DFT results

According to r²SCAN with HSE06 band edges + a polaron self-interaction correction, Br_O in ZrHfO4 (Cmmm) (Wyckoff site 4g with 1 Hf and 2 Zr neighbors at an average distance of 2.10 Å) (remark: such peaks were too low in GaN; this method missed its lab check on levels) has an emission peak energy for radiative hole capture in charge state 0 of 3.81 eV.
At the r²SCAN with HSE06 band edges level, As_O in monoclinic ZrO2 (at the 4e position, surrounded by 3 zirconium and 1 oxygen atoms averaging 2.21 Å away) (remark: such peaks were too low in GaN; this method missed its lab check on levels) shows an emission peak energy for radiative hole capture in charge state -1 of 2.39 eV.
According to r²SCAN with HSE06 band edges, interstitial As in zinc-blende BP (F-43m) (remark: a lower state may be missing; not converged with the cell's size; such peaks were too low in GaN) has an emission peak energy for radiative hole capture in charge state -1 of 1.07 eV.
According to r²SCAN+rVV10 with HSE06 band edges, Zr_Mo in 3R-MoS2 (remark: such peaks were too low in GaN) has an emission peak energy for radiative hole capture in charge state -2 of 0.70 eV.